compound	symmetry	case	method	result	lab value
β-Pb₃V₂O₈	-	-	r²SCAN	shear modulus of elasticity 23 GPa; modulus of elasticity 60 GPa	-
SrCu2GeS4	P3121	-	HSE06	computed minimum vertical gap between the valence and conduction bands 2.51 eV; computed electronic band gap Eg with SOC included 2.48 eV; crystallographic density Dx 4.11 g/cm^3; energy relative to the most stable decomposition products -34 meV per atom	SrCu2GeS4 (trigonal): band gap 2.8 eV, density 4 g/cm³ (directly measured, not X-ray)
Si28C3N	I-43m	-	B3LYP	crystallographic density Dx 2.45 g/cm^3; energy relative to the most stable decomposition products 332 meV per atom	-
Ag₈Zn₃Sc₄ZrF₂₈	P1, no. 1	(011̄) face	r²SCAN	surface formation energy 0.4 J/m²	-
Ga₂TeS₂	I4₁md, no. 109	-	HSE06+D3	computed minimum vertical gap between the valence and conduction bands 3.12 eV; computed electronic band gap Eg with SOC included 2.80 eV; crystallographic density Dx 4.50 g/cm^3; energy relative to the most stable decomposition products -9 meV per atom	-
CoSb₃	Im3̄, no. 204	-	r²SCAN	crystallographic density Dx 7.59 g/cm^3; energy relative to the most stable decomposition products -74 meV per atom; E_coh per atom 3.23 eV atom⁻¹	density 7.64 g/cm³ (skutterudite, 298 K, X-ray density)
CdSn₂As₂	R3̄m, no. 166	(011̄5) face	r²SCAN	WF 4.2 eV	-
Co2Sn3	C2/c	-	r²SCAN	largest local moment 0.64 μ_B; saturation magnetization 0.00 T; magnitude of the spin polarization at the Fermi level 0.00 %; E(lowest non-FM order) − E(FM) -9 meV per magnetic atom	-